{"compound": "gas-phase dissociative ionization e⁻ + ZnMe(NHMe) → Zn(NHMe)⁺ + CH3 + 2 e⁻", "method": "CCSD(T)//ωB97X-D3(BJ)", "remark": "not checked against measurements; a ground state's spin is unsure; spin-contaminated", "thermodynamic threshold (T = 0 K) [eV]": 11.07}
{"compound": "unmodified copper (100)", "system": "ordered monolayer of the phosphonic acid C12H11O3P (R-PO(OH)2 → RPO3H* + ½ H2, R = biphenyl-4-yl), 5.26 molecules/nm², 2 per cell", "method": "rev-vdW-DF2", "remark": "not checked against measurements; a proton has passed between the heads, so the equation gives their average form", "monolayer formation energy per molecule from the uncoated substrate and the vapor (negative values favorable) [eV]": -1.98, "grafting energy per unit area from the vapour onto the ungrafted surface (negative = favourable) [eV/nm²]": -10.4}
{"compound": "Cl-atom loss on electron ionization of gaseous ZrFCl₂ (products: ZrFCl⁺ + Cl + 2 e⁻)", "method": "B2GP-PLYP-D3(BJ)//ωB97X-D3(BJ)", "remark": "not checked against measurements", "thermodynamic threshold (T = 0 K) [eV]": 12.58}
{"compound": "Al(N(CH3)2)3I adsorbed on Al-terminated γ-TiAl(110)", "method": "optB88-vdW//rev-vdW-DF2", "remark": "the same calculation in rev-vdW-DF2 missed its lab check", "ΔEf (vs. Al(s), CH₄(g), NH₃(g), HI(g), H₂(g)) [eV]": 0.43}
{"compound": "OH/H₂O-terminated AlN(0001) (3:1 ratio, all topmost Al sites occupied)", "system": "etch step *Al + *OH + HBr(g) → *Al-Br + H2O(g) (HBr turning OH into H2O), 1.00 nm² supercell", "method": "HSE06-D3(BJ)//r²SCAN+rVV10", "remark": "one edge is a state of the slab's back; the polar slab has an unscreened field; the surface is metastable, as it has a lower form", "theoretical thin-slab bandgap (before the etch step, surface states included) [eV]": 4.02, "E_HOMO (slab, before reaction, vs. vacuum) [eV]": -7.55, "lowest unoccupied level of the slab relative to the vacuum level before reaction [eV]": -3.53}
{"compound": "the gas-phase reaction Rh(MeCp)(chd) + H2 → RhH(chd) + MeCpH", "system": "chd: 1,3-cyclohexadiene", "method": "ωB97M-V//PBE0-D3(BJ)", "remark": "not checked against measurements", "ΔrH(298 K) [kJ mol⁻¹]": 233.4, "reaction Gibbs free energy at 298 K and 1 bar [kJ mol⁻¹]": 209, "reaction Gibbs free energy at 500 K and 1 bar [kJ mol⁻¹]": 192, "reaction Gibbs free energy at 700 K and 1 bar [kJ mol⁻¹]": 176}
{"compound": "m-Hf₀.₅Zr₀.₅O₂ (010) slab in vacuum (P21/c, 6 cation layers)", "system": "Hf and Zr on alternating planes, each surface covered with 1 NH₃ per 27 Å² cell", "method": "r²SCAN+rVV10", "remark": "not checked against measurements; sensitive to the arrangement of H", "(d_1,2 − d_bulk)/d_bulk for cation planes numbered from the face with higher E_vac [%]": -0.2, "(d_2,3 − d_bulk)/d_bulk for cation planes numbered from the face with higher E_vac [%]": 0.3, "(d_3,4 − d_bulk)/d_bulk for cation planes numbered from the face with higher E_vac [%]": -0.2, "(d_4,5 − d_bulk)/d_bulk for cation planes numbered from the face with higher E_vac [%]": 0.2, "(d_5,6 − d_bulk)/d_bulk for cation planes numbered from the face with higher E_vac [%]": -0.1}
{"compound": "Ni₂Si", "space_group": "#62", "system": "Cᵢ migration", "method": "DFT (r2SCAN)", "remark": "not checked against measurements", "[010] migration barrier ΔE_mig without zero-point vibrational energy (ZPVE) [eV]": 0.90, "ZPE-corrected diffusion barrier along [010] [eV]": 0.86}
{"compound": "free-standing (101) slab of polar orthorhombic (Pca21) HfO₂ with 8 cation layers", "system": "polar c axis, +1.5% in-plane biaxial strain, unpassivated", "method": "one-shot HSE06 on r²SCAN+rVV10 orbitals and geometries", "remark": "not checked against measurements", "relative energy of the identically strained bulk counterpart (unstrained monoclinic P21/c bulk taken as zero) [meV per cation]": 87.4}
{"compound": "second transition state in the aqueous cleavage of the B-O bond of B(OH)2-OPO(OH)2 (a cluster model of borophosphosilicate glass) by water", "system": "3 further explicit waters, in pure water, associative path; at this point: H transfer", "method": "B3LYP-D4/C-PCM", "B–O distance to the leaving group [angstrom]": 1.512, "imaginary-mode frequency νi (magnitude) [cm-1]": 418}
{"compound": "manganese on the Co sublattice at the Σ11 (113)[11̄0] symmetric tilt grain boundary in fluorite CoSi₂", "system": "1.07 solute atoms/nm²", "method": "DFT (r2SCAN)", "nearest-neighbor Mn-Si distance (shortest) [angstrom]": 2.31, "nearest-neighbor Mn-Co distance (shortest) [angstrom]": 2.64, "dilation normal to the GB plane relative to the clean GB [angstrom]": 0.01}
{"compound": "diamond (C)", "system": "Ti at a substitutional site, neutral charge state, defect density 1×10²⁰ cm⁻³", "method": "PBEsol (partly with r²SCAN force constants) + T-matrix and Boltzmann transport", "remark": "the same calculation in r2SCAN missed its lab check; from a small supercell, whose images affect the defect strongly", "average inverse relaxation time for phonon-defect scattering at 4 THz (force-constant change ΔK only) [ns⁻¹]": 0.36, "average inverse relaxation time for phonon-defect scattering at 6 THz (force-constant change ΔK only) [ns⁻¹]": 1.9, "average inverse relaxation time for phonon-defect scattering at 8 THz (force-constant change ΔK only) [ns⁻¹]": 6.6, "average inverse relaxation time for phonon-defect scattering at 12 THz (force-constant change ΔK only) [ns⁻¹]": 57, "average inverse relaxation time for phonon-defect scattering at 16 THz (force-constant change ΔK only) [ns⁻¹]": 200, "average inverse relaxation time for phonon-defect scattering at 24 THz (force-constant change ΔK only) [ns⁻¹]": 120}
{"compound": "B₄C", "space_group": "#8", "system": "O substitutional on C, 2a site, CN = 4 (B), d_avg = 1.56 Å", "method": "DD-RSH-CAM", "remark": "this charge state isn't settled", "d_min(O–B), q = +2 [angstrom]": 1.51, "Δr(O) from the lattice site, q = +2 [angstrom]": 0.24, "d_min(O–B), q = 0 [angstrom]": 1.42, "Δr(O) from the lattice site, q = 0 [angstrom]": 0.67, "d_min(O–B), q = -1 [angstrom]": 1.42, "Δr(O) from the lattice site, q = -1 [angstrom]": 0.68}
{"compound": "Mg-Ta co-doped wurtzite AlN with 16.7% Mg and 8.33% Ta on the cation sites", "system": "(0001) layer, 0% biaxial strain, one quasi-random Al₃₆Mg₈Ta₄N₄₈ structure, lowest polarization-inversion path found with no constraint on the path, 48 formula units", "method": "r²SCAN+rVV10", "remark": "not checked against measurements", "ferroelectric switching energy barrier [meV per formula unit]": 81.9}
{"compound": "amorphous phase of In-Ga-Zn-O with 3:1:2 cation stoichiometry", "system": "O atom (bonded to 2 In and 1 Zn; 3.22 Å from the defect) at an O vacancy (charge 0; the missing O was bonded to 1 In, 1 Ga and 2 Zn; nearest metals Ga at 1.7 Å, Zn at 1.8 Å, Zn at 1.9 Å, In at 2.6 Å and Ga at 3.3 Å)", "method": "LAK on r²SCAN geometries", "remark": "such values missed their lab check; a learned potential made the glass", "¹⁷O quadrupole coupling constant (C_Q) [MHz]": 4.20}
{"compound": "Mo", "space_group": "Im-3m", "system": "(321) surface", "method": "rev-vdW-DF2", "remark": "not checked against measurements", "surface energy γ [J m⁻²]": 3.31, "measured": "Mo (bcc, Im-3m): mean surface energy = 2.2 J/m²"}
{"compound": "Ru (single atom) / free-standing 1L h-BN with one V_N", "system": "adsorption from the upper side, 71 sheet atoms per supercell", "method": "HSE06+rVV10 on r²SCAN+rVV10 geometries", "E_HOMO − E_vac (atom side) [eV]": -5.24, "ε_LUMO relative to E_vac on the atom's side [eV]": -2.76}
{"compound": "wurtzite Al0.75Sc0.25N with Ga on 8.33% of the cation sites", "system": "(0001) film at +1% biaxial strain, one quasi-random Al32Sc12Ga4N48 cell, uniform polarization reversal through the layered hexagonal structure", "method": "DFT (r2SCAN)", "remark": "the same calculation in r2SCAN+rVV10 missed its lab check; real films switch at far lower fields", "theoretical intrinsic coercivity from the steepest slope of the polarization-reversal path, forward [MV/cm]": 24.6, "intrinsic coercive field from max. dE/dP along the path, backward switching [MV/cm]": 23.9}
{"compound": "one He atom on free-standing monolayer h-BN with a triangular nine-atom hole (six B and three N) whose 9 rim atoms each carry one H", "method": "rev-vdW-DF2 on r²SCAN+rVV10 geometries", "remark": "r2SCAN+rVV10 missed its lab check on the few such cases measured", "E_ads (physisorption, negative = bound) [eV]": -0.021}
{"compound": "removal of one neutral chlorine atom from a free, rearranged BOCl₂⁺ ion to leave BOCl⁺", "method": "ωB97M-V//ωB97X-D3(BJ)", "remark": "not checked against measurements", "fragmentation energy at 0 K [eV]": 2.92}
{"compound": "gaseous GaCpMe2", "method": "PBE0-D3(BJ)", "minimum Ga-C distance from the central atom to a ligand [angstrom]": 1.946, "upper end of the range of central Ga to ligand C distances [angstrom]": 3.187, "q_IAO of the central Ga [e]": 0.91, "Bader charge of the central Ga atom [e]": 1.31}
{"compound": "single Fe atom on freestanding 1H-MoS₂ monolayer with one S vacancy in the top S layer", "method": "HSE06+rVV10 on r²SCAN+rVV10 geometries", "remark": "the same calculation in r2SCAN+rVV10 missed its lab check", "E_bind at the most favourable binding site, free-atom reference, positive when bound [eV]": 3.41, "relative energy of the permeation transition state (reference: isolated atom) [eV]": 0.73, "energy change from an adatom on the pristine sheet to the most stable site [eV]": -2.37, "energy at the top of the pass-through path measured from the adatom state on the pristine monolayer [eV]": 1.77}
{"compound": "pristine anatase TiO₂(101)", "system": "etch step ClF3(g) → ClF2 (on 1 O) + F (on 1 Ti) (ClF3 breaking its Cl-F bond), 1.16 nm² supercell", "method": "r²SCAN+rVV10", "remark": "not checked against measurements", "energy of adsorption before reaction (negative = favourable) [eV]": -1.22, "reaction energy ΔEr (product relative to isolated reactants) [eV]": -1.38}
{"compound": "NiI on Ni/Si-terminated NiSi(111)", "method": "rev-vdW-DF2", "minimum adsorbate–surface Ni–Si distance [angstrom]": 2.22, "shortest bond from adsorbate Ni to surface Ni [angstrom]": 2.51, "minimum adsorbate–surface I–Si distance [angstrom]": 2.67, "Ni–I bond distance in the adsorbate [angstrom]": 2.55}
{"compound": "glassy As₂Se₃", "system": "reaction As-As + H2O → As-OH + H-As of one molecule with one As-As bond, at one 2.57 Å bond picked as typical, with the attacked As bonded to 2 Se and 1 As, and the leaving As to 2 Se and 1 As at angles of 96° and 97° to the bond, at the transition state", "method": "r²SCAN+rVV10", "remark": "a learned potential made the glass; the highest of 2 saddles; a higher saddle may lie on the way", "QTAIM charge of the attacked As center [e]": 0.70, "net atomic charge of the leaving As from Bader analysis [e]": 0.70, "Bader charge on the O atom of the molecule [e]": -1.19, "partial charge (Bader) on the transferred H [e]": -0.11}
{"compound": "bare cubic TaN(100), distorted", "system": "H2 adsorbed, surface cell area 1.54 nm², p = 10 Pa", "method": "transition-state theory on optB88-vdW//r²SCAN+rVV10", "remark": "not checked against measurements; a structure isn't fully relaxed; its electronic state is in doubt; the ideal slab's distortion is peculiar to this cell", "common logarithm of the fraction of sites occupied by the intact molecule at equilibrium at 250 °C, disregarding reactions": -9.4}
{"compound": "InGaZnO₄", "space_group": "#10", "system": "Al-vacancy pair (Al_{Ga}–V_{Zn}), Ga and Zn ordered in rows, charge -2, C1 symmetry, further mode above the host's phonon bands: the only one, largest on an O with 2 Ga and 1 Zn as neighbours", "method": "DFT (r2SCAN)", "harm. freq. [cm-1]": 721}
{"compound": "amorphous In-Ga-Zn oxide (In:Ga:Zn = 10:1:1)", "system": "O atom (of a hydroxyl; neighbours Zn at 2.16 Å (which has 4 O), In at 2.31 Å (6 O), In at 2.34 Å (6 O); H at 0.980 Å; 0.98 Å from the defect) at interstitial H (charge -1; as a hydroxyl; nearest metals Zn at 2.5 Å, In at 2.6 Å, In at 2.6 Å, In at 3.0 Å and In at 3.3 Å)", "method": "HSE06 on r²SCAN geometries", "remark": "such values missed their lab check; a learned potential made the glass; it may ionize in a larger cell; metals trap two of the electrons, and in HSE06 such forms are almost never as stable as charge +1", "¹⁷O quadrupole coupling constant (C_Q) [MHz]": -5.56, "asymmetry parameter η of the electric field gradient tensor": 0.87}
{"compound": "diamond cubic Si", "space_group": "#227", "system": "interstitial Ge, net spin moment: 0 μB for charge +2, 1 μB for charge +1", "method": "HISS", "remark": "one charge is never the lowest (negative U); from an extrapolated curve; such barriers missed their lab check, and real ones can be far lower", "classical electron trapping barrier from configuration-coordinate potential energy curves, defect charge +2 before capture [eV]": 0.14, "Marcus activation energy for electron capture by the defect in charge state +2 [eV]": 0.03, "Marcus activation energy for hole capture by the defect in charge state +1 [eV]": 0.57}
{"compound": "aqueous-phase scission of the silicon–germanium bond in SiHF₂-GeH₃ (a molecular model for SiGe) by the OH⁻ ion", "system": "with 3 extra explicit water molecules and 1 M etchant, via an associative route", "method": "ωB97M-V/C-PCM//B3LYP-D4", "remark": "this method missed its lab check", "Gibbs energy change ΔG for forming the prereaction complex from the separated reactants at 25 °C [kJ mol⁻¹]": 39.8, "Gibbs free energy of the first intermediate (adduct) relative to the separated reactants at 25 °C [kJ mol⁻¹]": -63.3, "G_rel(TS2) at 25 °C (Si–Ge bond rupture, isolated reactants = 0) [kJ mol⁻¹]": -42.2, "Gibbs energy of the 2nd intermediate with respect to the infinitely separated reactants at 25 °C (bond ruptured, new group attached to the centre) [kJ mol⁻¹]": -59.4, "ΔG‡ for H transfer via TS3 measured from the separated reactants at 25 °C [kJ mol⁻¹]": -60.2, "Gibbs energy ΔG of the post-reactive complex relative to the reactants at infinite separation (25 °C) [kJ mol⁻¹]": -161.3}
{"compound": "amorphous phase of In-Ga-Zn-O with 1:1:2 cation stoichiometry", "system": "Zn atom (bonded to 4 O; 3.49 Å from the defect) at an O vacancy holding two H (charge 0; as two H on metals; the missing O was bonded to 1 In and 3 Zn; nearest metals Zn at 1.8 Å, In at 2.1 Å, Zn at 2.1 Å, Zn at 2.6 Å and Zn at 3.5 Å)", "method": "LAK on r²SCAN geometries", "remark": "such values missed their lab check; a learned potential made the glass", "C_Q(⁶⁷Zn) [MHz]": -14.6}
{"compound": "gaseous BCl2(NMe2)", "system": "name: dichloro(dimethylamino)borane", "method": "PBE0-D3(BJ)//ωB97X-D3(BJ)", "remark": "not checked against measurements; the ion is at best metastable", "VDE (anion) [eV]": 0.76}